Simulation summary

- Al3Au8La3 [P-1, No. 2]: MS-B86bl density of states within about 0.4 eV of the Fermi level 0.494 states/eV per atom
- Y2ScInO [P4/mmm], neutral Y-on-In antisite, 30-atom cell: DFT-LDA density of states within about 0.4 eV of the Fermi level 0.800 states/eV per atom
- Ni5Rh2Co4 [P1, No. 1]: DFT (r2SCAN) density of states within about 0.4 eV of the Fermi level 0.940 states/eV per atom, spin polarisation near the Fermi level -66.19 %, largest spin moment on one atom 2.073 μB, energy of mixing from Rh6Ni5 and Co6Ni5 in the P-1 structure -7.669 meV/atom
- Pd6ZrSi4 [P-6m2, No. 187], Ni-on-Pd substitution (Ni(Pd)) (4-fold site), 1 of 18 replaced: hybrid DFT (HSE06) density of states within about 0.4 eV of the Fermi level 0.311 states/eV per atom
- Zn8Ru3Y3 [C2/m, No. 12]: SG4 density of states within about 0.4 eV of the Fermi level 0.614 states/eV per atom
- InZr6Sb [Pm-3, No. 200]: DFT (PBEsol) density of states within about 0.4 eV of the Fermi level 1.237 states/eV per atom
- Sr5Pd2Ag [Fmmm], neutral N interstitial, 32-atom cell: DFT (PBEsol) (remark: doubtful: it relaxed to a cell whose proportions differ from the given one's by over 8%) density of states within about 0.4 eV of the Fermi level 0.555 states/eV per atom
- InIr2Mg [Fm-3m, No. 225], neutral antisite Mg on the In sublattice (Mg(In)), 32 atoms/cell: vdW-DF-C09 density of states within about 0.4 eV of the Fermi level 0.447 states/eV per atom
- CuLaCa2Ba [P4/mmm, No. 123]: hybrid DFT (HSE06) density of states within about 0.4 eV of the Fermi level 0.878 states/eV per atom
- Hf4SiN3 [P63/mmc], neutral He interstitial, 64-atom cell: r2SCAN+SOC density of states within about 0.4 eV of the Fermi level 0.338 states/eV per atom
- Sn9Y2Mg [P4/mmm, No. 123], Hf-on-Y substitution (Hf(Y)), 1 of 4 replaced: DFT (r2SCAN) density of states within about 0.4 eV of the Fermi level 0.443 states/eV per atom
- ZrHf7Si2C4 [Cm, No. 8]: DFT (PBEsol) density of states within about 0.4 eV of the Fermi level 0.420 states/eV per atom, shear modulus (Hill average) 112.0 GPa, Young's modulus (Hill average) 279.3 GPa, highest zone-centre vibration of the computed cell 596.7 cm⁻¹, energy of mixing from Zr4SiC2 and Hf4SiC2 in the Cmcm structure 4.897 meV/atom, Poisson's ratio (Hill average) 0.247
- Ga2ScLa [P4/mmm, No. 123], neutral antisite La on the Ga sublattice (La(Ga)), 32 atoms/cell: DFT (r2SCAN) density of states within about 0.4 eV of the Fermi level 0.669 states/eV per atom
- Sn2La4O [P21/m, No. 11], neutral La vacancy (V(La)) (14-fold site), 28 atoms/cell: DFT (r2SCAN) density of states within about 0.4 eV of the Fermi level 0.667 states/eV per atom
- In3Se2S2 [Imma, No. 74]: DFT (r2SCAN) density of states within about 0.4 eV of the Fermi level 0.302 states/eV per atom
- AuBaGe [P63/mmc, No. 194], neutral Ge vacancy (V(Ge)), 24 atoms/cell: hybrid DFT (HSE06) density of states within about 0.4 eV of the Fermi level 0.542 states/eV per atom